Calculated properties

crystal & space group & method & volume [Å³ per atom] \\
\hline
HfMoN$_{6}$Ti$_{4}$ & #12 & DFT (r2SCAN) & 10.0 \\
BiInS3 & Cm & r2SCAN+D3(BJ) & 24.1 \\
PtTa$_{5}$W$_{4}$ & #123 & MACE-MPA-0 (machine-learned potential) & 17.0 \\
Mo$_{4}$Ti & #166 & DFT (PBEsol) & 15.3 \\